LDA gives Ga replacing Cd (Ga_Cd) in chalcopyrite cadmium tin arsenide (1 in 8) a calculated gap between filled and empty levels of 0.000 eV.